Task: estimate the r²SCAN+SOC result for arsenic substituting for tin in Pd6Sn2P in P31m, #157 (1 in every 12 substituted).
Answer: DOS within ~0.4 eV of EF 0.277 states/eV per atom

Q: What does r²SCAN+D3(BJ) give for W substituting for Ta (site 1 of 2) in 4Hc-TaSe2 in P63mc (1 in 12)?
A: The DOS within ~0.4 eV of EF is 0.618 states/eV per atom.

Task: estimate the HSE result for SrPbZr2Se6 in Pmn21.
Answer: calculated band-gap energy 1.2 eV

Q: What does GGA-PBEsol give for rhodium substituting for cobalt in Ir7Co in Fm-3m, #225 (1 in every 4 substituted) (remark: doubtful)?
A: The substitution energy E_sub is -0.3 eV.

Task: estimate the GGA-PBEsol result for the (100) surface of CaMg2Zn9 in C2/m, #12 (12.7 Å slab).
Answer: surface energy σ 1.1 J m-2

Q: What does GGA-PBEsol give for BaMgO2 in P3121?
A: The atomic volume is 17 Å³/atom.

Task: estimate the r²SCAN result for the (101) surface of Ca2Pd3 in P4/mbm, #127 (10.7 Å slab).
Answer: average nearest-neighbor distance 2.723 Å, extent of the slab's atomic coordinates along the surface normal 9.269 Å and minimum interatomic distance 2.638 Å

Task: estimate the HSE result for the (010) surface of BiGaSe3 in P21/m, #11 (3.9 Å slab).
Answer: calculated band-gap energy 2.9 eV